Computed values

compound; symmetry; functional; bulk modulus [GPa]
MnRu2Ga3; P-3m1, trigonal; r²SCAN; 178
LiAsTeO6; R3, rhombohedral; r²SCAN; 151
Co3Pt; P2/c, monoclinic; r²SCAN; 220
Y8SiTe7Br2; P-1, triclinic; r2SCAN+rVV10; 47
Ti2WOs3; P-3m1; r²SCAN; 294
Zr2NiGe2PS; P4/nmm, tetragonal; r²SCAN; 140
Fe4CoP4; Cm, monoclinic; r²SCAN; 131
Hf2GaSb3; P-4m2, tetragonal; r²SCAN; 101
GaAlAs2O8; P-1, triclinic; r2SCAN+rVV10; 246
LiBaPd; Pnma, orthorhombic; r²SCAN; 28
Ca39RuO40; P4/m; r²SCAN; 119
SrAgAs; P63/mmc, hexagonal; r²SCAN; 55
Hf9Si8N16; C2/m, monoclinic; GGA-PBEsol; 168
PrPt5; P6/mmm, hexagonal; r²SCAN; 199
Ti6InGa; P-6m2, hexagonal; GGA-PBEsol; 123
Cs2Zr6TiTa2C6Bi4; R-3, rhombohedral; r²SCAN; 46